DFT results

subsurface interstitial F under the Mo/Si-terminated tetragonal MoSi2(110) surface, the most weakly bound atom of an adsorbed layer of 5.6 F atoms/nm² (3 per cell), with the others left on the surface, most stable site 2.15 to 4.3 Å deep by rev-vdW-DF2 (remark: run without spin, though it may be magnetic; metastable, as a structure with a displaced host atom lies over 1 eV lower) -> magnitude of the largest host-atom displacement from all F in the simulation cell 1.20 angstrom, host-lattice strain energy per cell due to all F atoms 2.98 eV